Relaxed structures from a DFT study of C at the Σ13 (431)[-111] symmetric tilt grain boundary in bcc W

They can include metastable forms and reference structures, such as a clean host or a free molecule. Learned potentials proposed many of the starting structures, and made any amorphous part.

A periodic cell (CW160), relaxed in r2SCAN with the first 24 atoms held:
161
Lattice="10.9777 0 0 -4.574 9.3292 0 0 0 25.4764" pbc="T T T"
W -2.201 6.337 0.622
W 0.543 6.337 0.622
W 3.288 6.337 0.622
W 6.032 6.337 0.622
W -2.967 8.929 0.946
W -0.223 8.929 0.946
W 2.522 8.929 0.946
W 5.266 8.929 0.946
W 0.808 2.216 1.756
W 3.553 2.216 1.756
W 6.297 2.216 1.756
W 9.042 2.216 1.756
W -1.479 6.88 23.72
W 1.266 6.88 23.72
W 4.01 6.88 23.72
W 6.755 6.88 23.72
W -0.68 4.264 24.531
W 2.065 4.264 24.531
W 4.809 4.264 24.531
W 7.553 4.264 24.531
W 0.086 1.672 24.854
W 2.83 1.672 24.854
W 5.575 1.672 24.854
W 8.319 1.672 24.854
W -0.279 4.633 2.367
W 2.465 4.633 2.366
W 5.209 4.634 2.367
W 7.954 4.633 2.365
W -1.178 7.19 2.973
W 1.566 7.19 2.974
W 4.311 7.19 2.974
W 7.056 7.19 2.973
W 2.526 0.345 3.51
W 5.27 0.345 3.509
W 8.014 0.345 3.509
W 10.759 0.345 3.51
W -1.146 2.861 4.218
W 1.599 2.86 4.217
W 4.342 2.86 4.218
W 7.088 2.86 4.216
W -2.074 5.381 4.828
W 0.671 5.38 4.827
W 3.415 5.38 4.828
W 6.16 5.38 4.826
W -2.995 7.891 5.431
W -0.25 7.892 5.431
W 2.494 7.891 5.43
W 5.238 7.892 5.43
W 0.684 1.062 6.031
W 3.428 1.061 6.032
W 6.172 1.062 6.032
W 8.917 1.062 6.031
W -0.245 3.591 6.696
W 2.497 3.592 6.7
W 5.242 3.592 6.697
W 7.985 3.592 6.699
W -1.144 6.092 7.297
W 1.601 6.092 7.3
W 4.346 6.094 7.299
W 7.088 6.095 7.298
W -2.067 8.603 7.904
W 0.679 8.603 7.902
W 3.423 8.605 7.904
W 6.168 8.604 7.904
W 1.582 1.794 8.516
W 4.328 1.792 8.514
W 7.067 1.789 8.507
W 9.813 1.789 8.507
W -2.097 4.302 9.197
W 0.646 4.306 9.219
W 3.405 4.306 9.213
W 6.142 4.311 9.217
W -2.959 6.792 9.756
W -0.218 6.793 9.756
W 2.531 6.792 9.756
W 5.273 6.795 9.758
W 0.718 0.02 10.367
W 3.468 0.022 10.368
W 6.205 0.021 10.382
W 8.947 0.02 10.37
W -0.37 2.431 10.977
W 2.382 2.438 10.983
W 5.119 2.444 10.976
W 7.864 2.447 10.963
W 1.626 5.04 11.722
W -1.18 5.068 11.794
W 4.325 5.053 11.78
W 7.069 5.06 11.787
W 0.819 7.632 12.112
W 3.566 7.643 12.123
W 6.301 7.649 12.114
W -1.947 7.679 12.115
W 8.553 2.949 13.349
W 0.365 3.037 13.357
W 3.131 2.994 13.36
W 5.856 2.985 13.354
C 0.089 5.179 13.478
W 1.135 0.412 13.674
W 3.876 0.403 13.676
W 6.615 0.392 13.695
W 9.378 0.407 13.681
W 0.118 7.142 14.518
W 2.88 7.144 14.523
W 5.593 7.127 14.503
W -2.661 7.157 14.497
W -1.533 4.716 15.034
W 3.954 4.705 15.113
W 6.692 4.705 15.097
W 1.279 4.697 15.182
W 2.094 2.135 15.709
W 4.839 2.147 15.719
W -0.651 2.15 15.709
W 7.588 2.154 15.715
W -4.357 8.995 16.253
W -1.607 8.995 16.256
W 1.135 9.005 16.263
W 3.882 8.996 16.258
W -0.683 6.472 16.962
W 2.072 6.49 16.985
W 4.815 6.474 16.972
W 7.557 6.469 16.955
W 0.237 3.956 17.571
W 2.998 3.95 17.588
W 5.736 3.954 17.572
W 8.476 3.956 17.564
W 1.164 1.443 18.172
W 3.907 1.443 18.175
W 6.653 1.444 18.176
W 9.397 1.446 18.176
W -2.516 8.27 18.774
W 0.227 8.273 18.78
W 2.975 8.274 18.782
W 5.721 8.272 18.775
W -1.587 5.738 19.441
W 1.157 5.739 19.446
W 3.905 5.74 19.449
W 6.649 5.74 19.442
W -0.692 3.238 20.045
W 2.051 3.238 20.045
W 4.8 3.239 20.048
W 7.543 3.241 20.043
W 0.228 0.726 20.648
W 2.971 0.726 20.648
W 5.717 0.728 20.649
W 8.463 0.729 20.648
W -3.422 7.534 21.256
W -0.679 7.534 21.257
W 2.067 7.536 21.26
W 4.812 7.535 21.259
W 0.249 5.015 21.966
W 2.993 5.016 21.966
W 5.739 5.015 21.967
W 8.482 5.016 21.964
W 1.117 2.531 22.504
W 3.861 2.531 22.503
W 6.607 2.531 22.504
W 9.35 2.53 22.502
W -2.56 9.3 23.109
W 0.182 9.301 23.111
W 2.929 9.3 23.111
W 5.673 9.3 23.109

A periodic cell (CW160), relaxed in r2SCAN with the first 24 atoms held:
161
Lattice="10.9777 0 0 -4.574 9.3292 0 0 0 25.4764" pbc="T T T"
W -2.201 6.337 0.622
W 0.543 6.337 0.622
W 3.288 6.337 0.622
W 6.032 6.337 0.622
W -2.967 8.929 0.946
W -0.223 8.929 0.946
W 2.522 8.929 0.946
W 5.266 8.929 0.946
W 0.808 2.216 1.756
W 3.553 2.216 1.756
W 6.297 2.216 1.756
W 9.042 2.216 1.756
W -1.479 6.88 23.72
W 1.266 6.88 23.72
W 4.01 6.88 23.72
W 6.755 6.88 23.72
W -0.68 4.264 24.531
W 2.065 4.264 24.531
W 4.809 4.264 24.531
W 7.553 4.264 24.531
W 0.086 1.672 24.854
W 2.83 1.672 24.854
W 5.575 1.672 24.854
W 8.319 1.672 24.854
W -0.275 4.635 2.369
W 2.469 4.636 2.368
W 5.212 4.635 2.368
W 7.958 4.634 2.367
W -1.172 7.193 2.973
W 1.573 7.193 2.974
W 4.315 7.192 2.973
W 7.06 7.193 2.972
W 2.532 0.348 3.51
W 5.276 0.349 3.511
W 8.019 0.348 3.51
W 10.764 0.348 3.509
W -1.141 2.866 4.218
W 1.607 2.865 4.218
W 4.348 2.868 4.219
W 7.091 2.867 4.22
W -2.065 5.386 4.827
W 0.682 5.385 4.829
W 3.425 5.387 4.834
W 6.167 5.388 4.828
W -2.984 7.896 5.427
W -0.237 7.895 5.431
W 2.504 7.897 5.431
W 5.246 7.897 5.429
W 0.691 1.067 6.021
W 3.44 1.07 6.029
W 6.18 1.072 6.033
W 8.924 1.071 6.029
W -0.233 3.601 6.695
W 2.51 3.605 6.706
W 5.248 3.606 6.708
W 7.995 3.603 6.7
W -1.124 6.098 7.301
W 1.621 6.097 7.312
W 4.361 6.105 7.311
W 7.104 6.102 7.3
W -2.051 8.603 7.891
W 0.7 8.609 7.902
W 3.434 8.616 7.902
W 6.177 8.605 7.891
W 1.584 1.794 8.486
W 4.326 1.8 8.509
W 7.076 1.813 8.51
W 9.82 1.8 8.5
W -2.06 4.325 9.21
W 0.671 4.305 9.231
W 6.17 4.342 9.22
W 3.411 4.325 9.297
W -2.93 6.808 9.76
W -0.187 6.806 9.761
W 2.563 6.833 9.763
W 5.295 6.804 9.773
W 0.735 0.009 10.336
W 3.506 0.01 10.347
W 8.976 0.057 10.349
W 6.221 0.062 10.377
W 2.23 2.273 10.994
W -0.41 2.453 10.985
W 5.093 2.508 10.951
W 7.865 2.476 10.973
C 3.444 3.915 11.451
W -1.106 5.084 11.807
W 1.641 5.079 11.767
W 7.19 5.085 11.777
W -1.892 7.669 12.118
W 0.843 7.678 12.114
W 3.579 7.727 12.12
W 6.347 7.703 12.124
W 4.614 5.299 12.449
W 3.096 2.952 13.342
W 5.887 2.938 13.352
W 0.354 2.983 13.36
W 8.599 2.981 13.355
W 1.141 0.409 13.7
W 3.885 0.389 13.701
W 6.627 0.382 13.728
W 9.375 0.4 13.709
W -2.627 7.122 14.497
W 0.123 7.107 14.496
W 2.86 7.116 14.494
W 5.616 7.151 14.512
W -1.567 4.697 15.102
W 1.191 4.686 15.107
W 3.927 4.679 15.114
W 6.664 4.697 15.081
W -0.663 2.141 15.722
W 2.081 2.137 15.728
W 4.821 2.131 15.714
W 7.573 2.139 15.723
W -4.364 8.985 16.267
W -1.618 8.977 16.258
W 1.124 8.976 16.264
W 3.869 8.984 16.266
W -0.691 6.462 16.957
W 2.056 6.458 16.963
W 4.798 6.466 16.964
W 7.54 6.465 16.958
W 0.231 3.946 17.572
W 2.977 3.943 17.581
W 5.723 3.947 17.566
W 8.463 3.948 17.567
W 1.153 1.432 18.179
W 3.898 1.432 18.18
W 6.64 1.436 18.175
W 9.385 1.436 18.178
W -2.526 8.259 18.776
W 0.218 8.259 18.778
W 2.963 8.261 18.778
W 5.708 8.262 18.779
W -1.595 5.731 19.443
W 1.148 5.732 19.443
W 3.895 5.73 19.445
W 6.638 5.731 19.441
W -0.701 3.233 20.044
W 2.043 3.232 20.045
W 4.791 3.231 20.045
W 7.533 3.232 20.044
W 2.965 0.721 20.649
W 5.71 0.72 20.649
W 8.452 0.72 20.649
W 0.22 0.72 20.651
W -3.427 7.528 21.258
W -0.684 7.529 21.258
W 2.061 7.528 21.259
W 4.805 7.529 21.259
W 0.243 5.011 21.968
W 2.988 5.011 21.966
W 5.732 5.011 21.966
W 8.477 5.011 21.966
W 1.112 2.527 22.504
W 3.857 2.526 22.502
W 6.601 2.527 22.503
W 9.346 2.527 22.503
W -2.563 9.298 23.11
W 0.181 9.298 23.109
W 2.926 9.298 23.11
W 5.67 9.299 23.108

A periodic cell (CW160), relaxed in r2SCAN with the first 24 atoms held:
161
Lattice="10.9777 0 0 -4.574 9.3292 0 0 0 25.4764" pbc="T T T"
W -2.201 6.337 0.622
W 0.543 6.337 0.622
W 3.288 6.337 0.622
W 6.032 6.337 0.622
W -2.967 8.929 0.946
W -0.223 8.929 0.946
W 2.522 8.929 0.946
W 5.266 8.929 0.946
W 0.808 2.216 1.756
W 3.553 2.216 1.756
W 6.297 2.216 1.756
W 9.042 2.216 1.756
W -1.479 6.88 23.72
W 1.266 6.88 23.72
W 4.01 6.88 23.72
W 6.755 6.88 23.72
W -0.68 4.264 24.531
W 2.065 4.264 24.531
W 4.809 4.264 24.531
W 7.553 4.264 24.531
W 0.086 1.672 24.854
W 2.83 1.672 24.854
W 5.575 1.672 24.854
W 8.319 1.672 24.854
W -0.275 4.631 2.365
W 2.47 4.631 2.365
W 5.215 4.631 2.364
W 7.958 4.631 2.365
W -1.172 7.187 2.972
W 1.573 7.187 2.972
W 4.317 7.186 2.972
W 7.061 7.187 2.972
W 2.532 0.341 3.507
W 5.277 0.341 3.507
W 8.021 0.341 3.508
W 10.765 0.34 3.507
W -1.138 2.855 4.216
W 1.607 2.854 4.214
W 4.351 2.855 4.216
W 7.096 2.855 4.216
W -2.064 5.374 4.825
W 0.681 5.374 4.824
W 3.425 5.374 4.824
W 6.17 5.373 4.825
W -2.985 7.883 5.427
W -0.24 7.884 5.428
W 2.505 7.883 5.427
W 5.249 7.884 5.428
W 0.695 1.054 6.029
W 3.442 1.053 6.028
W 6.186 1.052 6.029
W 8.93 1.053 6.029
W -0.235 3.583 6.693
W 2.509 3.581 6.694
W 5.257 3.581 6.692
W 8.001 3.581 6.696
W -1.129 6.082 7.295
W 1.615 6.082 7.293
W 4.361 6.081 7.295
W 7.104 6.082 7.298
W -2.051 8.592 7.898
W 0.698 8.587 7.9
W 3.439 8.59 7.9
W 6.186 8.593 7.896
W 1.598 1.779 8.504
W 4.349 1.774 8.507
W 7.092 1.778 8.511
W 9.836 1.78 8.512
W -2.068 4.296 9.213
W 0.67 4.295 9.216
W 3.419 4.28 9.188
W 6.166 4.29 9.207
W -2.942 6.782 9.751
W -0.2 6.787 9.751
W 2.554 6.769 9.761
W 5.286 6.787 9.76
W 8.973 0.018 10.35
W 0.738 0.007 10.367
W 3.482 0 10.358
W 1.661 9.323 10.37
W -0.345 2.424 10.98
W 2.406 2.42 10.966
W 5.159 2.392 10.966
W 7.895 2.427 10.981
W 1.566 5.008 11.733
W 4.363 4.978 11.727
W -1.148 5.049 11.77
W 7.1 5.043 11.757
W -1.918 7.646 12.114
W 0.826 7.631 12.12
W 3.56 7.649 12.136
W 6.342 7.649 12.107
W 5.875 3.001 13.349
W 0.38 3.011 13.356
W 3.105 2.953 13.35
W 8.612 3.018 13.355
C 3.992 6.08 13.44
W 1.128 0.41 13.689
W 3.876 0.413 13.678
W 6.614 0.439 13.676
W 9.369 0.436 13.673
W -2.634 7.133 14.505
W 0.088 7.144 14.514
W 5.604 7.161 14.509
W 2.757 7.276 14.598
W 3.947 4.748 15.037
W -1.548 4.715 15.115
W 1.186 4.725 15.114
W 6.71 4.704 15.12
W -0.656 2.161 15.717
W 2.094 2.168 15.714
W 4.831 2.154 15.714
W 7.575 2.162 15.717
W -4.36 9.01 16.257
W -1.624 9.004 16.261
W 1.102 9.029 16.284
W 3.876 9.027 16.279
W -0.698 6.487 16.977
W 2.042 6.474 16.995
W 4.786 6.49 16.965
W 7.537 6.488 16.967
W 0.234 3.962 17.572
W 2.979 3.964 17.576
W 5.713 3.969 17.562
W 8.469 3.964 17.578
W 1.152 1.454 18.177
W 3.893 1.458 18.181
W 6.64 1.458 18.181
W 9.389 1.456 18.18
W -2.529 8.28 18.78
W 0.215 8.282 18.786
W 2.96 8.285 18.787
W 5.707 8.28 18.781
W -1.598 5.746 19.447
W 3.894 5.744 19.448
W 6.634 5.747 19.442
W 1.145 5.745 19.454
W -0.7 3.246 20.049
W 2.043 3.246 20.047
W 4.789 3.245 20.047
W 7.529 3.248 20.045
W 2.963 0.734 20.65
W 0.22 0.733 20.651
W 5.707 0.734 20.652
W 8.453 0.734 20.652
W -3.429 7.539 21.259
W -0.686 7.539 21.261
W 2.06 7.539 21.262
W 4.804 7.54 21.26
W 0.243 5.017 21.968
W 2.988 5.019 21.966
W 5.732 5.019 21.968
W 8.475 5.019 21.966
W 1.112 2.533 22.505
W 3.857 2.534 22.503
W 6.601 2.534 22.505
W 9.344 2.534 22.504
W -2.564 9.301 23.111
W 0.179 9.303 23.11
W 2.924 9.302 23.111
W 5.668 9.302 23.111

A periodic cell (CW160), relaxed in r2SCAN with the first 24 atoms held:
161
Lattice="10.9777 0 0 -4.574 9.3292 0 0 0 25.4764" pbc="T T T"
W -2.201 6.337 0.622
W 0.543 6.337 0.622
W 3.288 6.337 0.622
W 6.032 6.337 0.622
W -2.967 8.929 0.946
W -0.223 8.929 0.946
W 2.522 8.929 0.946
W 5.266 8.929 0.946
W 0.808 2.216 1.756
W 3.553 2.216 1.756
W 6.297 2.216 1.756
W 9.042 2.216 1.756
W -1.479 6.88 23.72
W 1.266 6.88 23.72
W 4.01 6.88 23.72
W 6.755 6.88 23.72
W -0.68 4.264 24.531
W 2.065 4.264 24.531
W 4.809 4.264 24.531
W 7.553 4.264 24.531
W 0.086 1.672 24.854
W 2.83 1.672 24.854
W 5.575 1.672 24.854
W 8.319 1.672 24.854
W -0.277 4.636 2.365
W 2.467 4.636 2.366
W 5.212 4.636 2.366
W 7.956 4.636 2.367
W -1.175 7.195 2.971
W 1.571 7.196 2.969
W 4.316 7.194 2.973
W 7.058 7.195 2.973
W 10.764 0.349 3.511
W 2.528 0.352 3.51
W 5.273 0.353 3.509
W 8.021 0.353 3.508
W -1.139 2.868 4.217
W 1.605 2.869 4.217
W 4.348 2.871 4.218
W 7.091 2.872 4.218
W -2.071 5.39 4.829
W 0.676 5.387 4.819
W 3.425 5.389 4.826
W 6.166 5.391 4.832
W -2.989 7.901 5.431
W -0.247 7.904 5.422
W 2.501 7.905 5.421
W 5.247 7.9 5.433
W 0.692 1.072 6.033
W 3.434 1.077 6.029
W 6.181 1.077 6.027
W 8.93 1.077 6.026
W -0.234 3.604 6.694
W 2.511 3.604 6.701
W 5.249 3.607 6.704
W 7.998 3.607 6.698
W -1.136 6.107 7.293
W 1.599 6.106 7.266
W 4.351 6.111 7.306
W 7.091 6.107 7.314
W -2.059 8.612 7.899
W 0.675 8.634 7.882
W 3.444 8.641 7.887
W 6.18 8.615 7.908
W 1.6 1.81 8.505
W 4.338 1.808 8.512
W 7.089 1.812 8.507
W 9.836 1.81 8.511
W -2.052 4.322 9.21
W 0.683 4.325 9.215
W 6.185 4.308 9.215
W 3.43 4.347 9.262
W 2.44 6.919 9.646
W -2.943 6.806 9.765
W -0.214 6.809 9.753
W 5.27 6.751 9.815
W 0.737 0.036 10.36
W 3.483 0.022 10.357
W 6.207 0.066 10.381
W 8.978 0.052 10.358
C 3.593 5.776 10.936
W 2.392 2.413 10.985
W -0.347 2.461 10.973
W 5.123 2.465 10.953
W 7.893 2.466 10.976
W 1.713 5.036 11.763
W -1.083 5.07 11.803
W 7.209 5.055 11.777
W -1.894 7.652 12.121
W 0.834 7.655 12.113
W 3.566 7.657 12.089
W 6.367 7.69 12.139
W 4.659 5.223 12.587
W 3.098 2.938 13.361
W 5.866 2.922 13.353
W 0.379 2.966 13.357
W 8.619 2.964 13.354
W 1.137 0.382 13.711
W 3.892 0.375 13.699
W 6.635 0.356 13.713
W 9.375 0.383 13.693
W -2.623 7.113 14.509
W 0.124 7.106 14.503
W 2.867 7.115 14.499
W 5.619 7.126 14.51
W -1.565 4.685 15.102
W 1.183 4.683 15.108
W 6.677 4.676 15.098
W 3.909 4.66 15.151
W -0.658 2.13 15.724
W 2.085 2.123 15.726
W 4.83 2.117 15.727
W 7.578 2.123 15.717
W -4.361 8.977 16.269
W -1.614 8.968 16.265
W 1.128 8.967 16.267
W 3.874 8.972 16.264
W -0.692 6.452 16.964
W 2.053 6.451 16.97
W 4.799 6.455 16.969
W 7.541 6.455 16.962
W 0.231 3.937 17.573
W 2.974 3.933 17.587
W 5.727 3.935 17.574
W 8.467 3.936 17.572
W 1.155 1.425 18.179
W 3.9 1.425 18.185
W 6.645 1.425 18.178
W 9.387 1.426 18.178
W -2.524 8.252 18.78
W 0.22 8.253 18.782
W 2.966 8.254 18.781
W 5.71 8.255 18.782
W -1.595 5.725 19.445
W 1.149 5.726 19.446
W 3.896 5.723 19.449
W 6.639 5.724 19.445
W -0.7 3.227 20.047
W 2.043 3.226 20.049
W 4.792 3.224 20.049
W 7.534 3.226 20.047
W 0.22 0.715 20.652
W 2.966 0.715 20.652
W 5.71 0.715 20.652
W 8.453 0.715 20.651
W -3.426 7.525 21.259
W -0.683 7.524 21.259
W 2.061 7.524 21.26
W 4.807 7.525 21.261
W 0.243 5.007 21.97
W 2.989 5.008 21.968
W 5.733 5.008 21.968
W 8.477 5.008 21.968
W 1.113 2.524 22.505
W 3.857 2.523 22.504
W 6.602 2.524 22.504
W 9.346 2.524 22.504
W -2.562 9.296 23.112
W 0.182 9.296 23.111
W 2.926 9.296 23.111
W 5.67 9.297 23.11

A periodic cell (CW160), relaxed in r2SCAN with the first 24 atoms held:
161
Lattice="10.9777 0 0 -4.574 9.3292 0 0 0 25.4764" pbc="T T T"
W -2.201 6.337 0.622
W 0.543 6.337 0.622
W 3.288 6.337 0.622
W 6.032 6.337 0.622
W -2.967 8.929 0.946
W -0.223 8.929 0.946
W 2.522 8.929 0.946
W 5.266 8.929 0.946
W 0.808 2.216 1.756
W 3.553 2.216 1.756
W 6.297 2.216 1.756
W 9.042 2.216 1.756
W -1.479 6.88 23.72
W 1.266 6.88 23.72
W 4.01 6.88 23.72
W 6.755 6.88 23.72
W -0.68 4.264 24.531
W 2.065 4.264 24.531
W 4.809 4.264 24.531
W 7.553 4.264 24.531
W 0.086 1.672 24.854
W 2.83 1.672 24.854
W 5.575 1.672 24.854
W 8.319 1.672 24.854
W -0.275 4.634 2.365
W 2.47 4.633 2.366
W 5.214 4.633 2.367
W 7.957 4.633 2.365
W -1.171 7.189 2.972
W 1.572 7.189 2.973
W 4.316 7.188 2.972
W 7.06 7.189 2.971
W 2.533 0.343 3.507
W 5.276 0.344 3.51
W 8.019 0.343 3.507
W 10.764 0.343 3.507
W -1.142 2.859 4.213
W 1.608 2.859 4.214
W 4.349 2.859 4.218
W 7.092 2.859 4.217
W -2.069 5.38 4.825
W 0.68 5.379 4.824
W 3.424 5.379 4.828
W 6.163 5.379 4.829
W -2.983 7.885 5.424
W -0.239 7.887 5.429
W 2.502 7.887 5.43
W 5.247 7.885 5.425
W 0.698 1.057 6.017
W 3.443 1.055 6.032
W 6.181 1.059 6.029
W 8.925 1.059 6.02
W -0.238 3.592 6.678
W 2.512 3.589 6.696
W 5.249 3.591 6.703
W 7.988 3.592 6.694
W -1.133 6.089 7.297
W 1.613 6.085 7.302
W 4.35 6.091 7.316
W 7.095 6.089 7.305
W -2.045 8.591 7.895
W 0.703 8.59 7.915
W 3.434 8.6 7.884
W 6.191 8.594 7.875
W 1.604 1.778 8.497
W 4.349 1.781 8.516
W 7.081 1.796 8.506
W 9.841 1.81 8.468
W -2.091 4.298 9.216
W 0.653 4.286 9.186
W 3.413 4.291 9.222
W 6.144 4.31 9.237
W -2.948 6.789 9.758
W -0.21 6.776 9.758
W 2.558 6.783 9.812
W 5.29 6.816 9.778
W 9.008 0.058 10.245
W 0.766 0.017 10.341
W 6.232 0.023 10.382
W -1.067 9.32 10.373
W -0.386 2.4 10.97
W 2.412 2.385 10.969
W 5.139 2.432 10.984
W 7.874 2.441 10.991
W 1.423 4.787 11.68
W -1.223 5.04 11.787
W 4.278 5.086 11.816
W 7.048 5.056 11.784
C 2.595 6.355 12.097
W -1.9 7.647 12.129
W 0.88 7.595 12.132
W 6.362 7.703 12.125
W 3.732 7.998 12.184
W 0.345 2.972 13.373
W 3.1 2.995 13.364
W 5.843 3.034 13.359
W 8.587 3.029 13.373
W 1.149 0.401 13.701
W 3.883 0.417 13.675
W 6.603 0.433 13.711
W 9.41 0.482 13.763
W -2.634 7.132 14.512
W 2.876 7.145 14.49
W 5.611 7.145 14.51
W 0.097 7.151 14.527
W -1.551 4.713 15.122
W 1.183 4.712 15.109
W 3.931 4.708 15.12
W 6.676 4.717 15.121
W -0.664 2.155 15.739
W 2.086 2.151 15.723
W 4.826 2.154 15.72
W 7.565 2.16 15.729
W -4.361 8.993 16.274
W -1.618 8.999 16.263
W 1.125 8.997 16.263
W 3.861 8.989 16.271
W -0.694 6.479 16.976
W 2.05 6.475 16.961
W 4.794 6.479 16.967
W 7.542 6.478 16.973
W 0.236 3.961 17.576
W 2.977 3.958 17.577
W 5.72 3.959 17.578
W 8.465 3.957 17.582
W 1.155 1.446 18.182
W 3.899 1.446 18.18
W 6.64 1.445 18.182
W 9.386 1.446 18.185
W -2.525 8.274 18.784
W 0.22 8.272 18.782
W 2.961 8.271 18.781
W 5.707 8.271 18.783
W 1.151 5.74 19.447
W 3.893 5.74 19.447
W 6.637 5.74 19.448
W -1.595 5.739 19.451
W 2.044 3.239 20.048
W 4.788 3.239 20.048
W 7.532 3.24 20.05
W -0.7 3.239 20.051
W 0.22 0.726 20.653
W 2.965 0.727 20.652
W 5.709 0.727 20.651
W 8.453 0.727 20.653
W -3.428 7.535 21.261
W -0.683 7.535 21.26
W 2.061 7.534 21.261
W 4.804 7.534 21.261
W 0.245 5.015 21.969
W 2.989 5.015 21.967
W 5.733 5.016 21.968
W 8.477 5.016 21.968
W 1.113 2.53 22.505
W 3.858 2.531 22.505
W 6.601 2.531 22.505
W 9.346 2.531 22.505
W -2.563 9.3 23.111
W 0.181 9.3 23.111
W 2.925 9.3 23.111
W 5.67 9.301 23.111

A periodic cell (CW160), relaxed in r2SCAN with the first 24 atoms held:
161
Lattice="10.9777 0 0 -4.574 9.3292 0 0 0 25.4764" pbc="T T T"
W -2.201 6.337 0.622
W 0.543 6.337 0.622
W 3.288 6.337 0.622
W 6.032 6.337 0.622
W -2.967 8.929 0.946
W -0.223 8.929 0.946
W 2.522 8.929 0.946
W 5.266 8.929 0.946
W 0.808 2.216 1.756
W 3.553 2.216 1.756
W 6.297 2.216 1.756
W 9.042 2.216 1.756
W -1.479 6.88 23.72
W 1.266 6.88 23.72
W 4.01 6.88 23.72
W 6.755 6.88 23.72
W -0.68 4.264 24.531
W 2.065 4.264 24.531
W 4.809 4.264 24.531
W 7.553 4.264 24.531
W 0.086 1.672 24.854
W 2.83 1.672 24.854
W 5.575 1.672 24.854
W 8.319 1.672 24.854
W -0.271 4.635 2.368
W 2.474 4.634 2.362
W 5.22 4.635 2.363
W 7.964 4.635 2.366
W -1.164 7.194 2.973
W 1.578 7.194 2.973
W 4.324 7.196 2.97
W 7.071 7.195 2.971
W 2.54 0.348 3.51
W 5.285 0.348 3.509
W 8.029 0.348 3.51
W 10.773 0.35 3.512
W -1.128 2.867 4.217
W 1.613 2.864 4.211
W 4.361 2.864 4.212
W 7.11 2.863 4.211
W -2.049 5.387 4.83
W 0.69 5.388 4.827
W 3.44 5.388 4.816
W 6.187 5.391 4.822
W -2.967 7.899 5.435
W -0.226 7.893 5.436
W 2.517 7.899 5.43
W 5.266 7.906 5.423
W 0.708 1.07 6.031
W 3.457 1.063 6.025
W 6.203 1.066 6.027
W 8.943 1.074 6.033
W -0.218 3.607 6.707
W 2.52 3.595 6.666
W 5.298 3.595 6.667
W 8.022 3.607 6.702
W -1.107 6.103 7.318
W 1.636 6.099 7.302
W 4.387 6.124 7.277
W 7.128 6.11 7.299
W -2.033 8.614 7.914
W 0.715 8.599 7.911
W 3.459 8.615 7.901
W 6.201 8.622 7.904
W 1.613 1.812 8.502
W 4.374 1.783 8.493
W 7.111 1.804 8.505
W 9.851 1.817 8.513
W 3.566 4.274 9.037
W -2.05 4.328 9.245
W 6.21 4.326 9.218
W 0.703 4.345 9.264
W -2.93 6.817 9.769
W -0.199 6.821 9.802
W 2.545 6.764 9.797
W 5.308 6.816 9.754
W 6.248 0.051 10.344
W 8.986 0.044 10.354
W 0.75 0.059 10.372
W 3.479 0.066 10.372
C 2.404 4.721 10.649
W -0.382 2.449 11.004
W 5.147 2.455 10.961
W 7.874 2.46 10.985
W 2.354 2.551 10.964
W 4.322 5.06 11.761
W 7.098 5.078 11.799
W -1.155 5.101 11.866
W -1.936 7.696 12.125
W 3.582 7.719 12.131
W 6.303 7.661 12.11
W 0.799 7.774 12.137
W 1.619 5.286 12.421
W 0.302 2.939 13.396
W 3.066 2.939 13.378
W 5.817 3.001 13.353
W 8.565 2.988 13.375
W 1.093 0.378 13.705
W 3.838 0.396 13.74
W 6.588 0.414 13.72
W 9.326 0.384 13.706
W -2.661 7.105 14.501
W 0.07 7.127 14.503
W 2.824 7.133 14.497
W 5.569 7.113 14.496
W -1.597 4.689 15.124
W 1.129 4.677 15.145
W 3.874 4.695 15.086
W 6.63 4.696 15.112
W -0.695 2.129 15.737
W 2.046 2.128 15.738
W 4.795 2.141 15.725
W 7.537 2.14 15.726
W -4.394 8.972 16.265
W -1.653 8.977 16.271
W 1.095 8.983 16.27
W 3.838 8.98 16.266
W -0.722 6.458 16.972
W 2.019 6.464 16.966
W 4.761 6.462 16.959
W 7.511 6.459 16.965
W 0.204 3.939 17.591
W 2.951 3.945 17.575
W 5.689 3.946 17.571
W 8.435 3.942 17.581
W 1.128 1.429 18.187
W 3.873 1.433 18.183
W 6.615 1.433 18.183
W 9.36 1.428 18.184
W -2.549 8.257 18.784
W 0.196 8.26 18.783
W 2.94 8.26 18.782
W 5.684 8.255 18.78
W -1.617 5.73 19.45
W 1.13 5.729 19.45
W 3.872 5.73 19.445
W 6.616 5.729 19.447
W 4.77 3.23 20.049
W 7.512 3.23 20.048
W -0.72 3.229 20.052
W 2.027 3.229 20.051
W 0.203 0.718 20.654
W 2.949 0.718 20.653
W 5.692 0.718 20.653
W 8.437 0.718 20.653
W -3.441 7.527 21.261
W -0.696 7.527 21.261
W 2.049 7.528 21.261
W 4.793 7.527 21.26
W 0.233 5.009 21.97
W 2.977 5.01 21.968
W 5.721 5.01 21.969
W 8.465 5.009 21.971
W 1.103 2.525 22.505
W 3.848 2.526 22.505
W 6.592 2.526 22.505
W 9.336 2.526 22.506
W -2.569 9.297 23.111
W 0.175 9.298 23.111
W 2.919 9.298 23.112
W 5.664 9.298 23.112
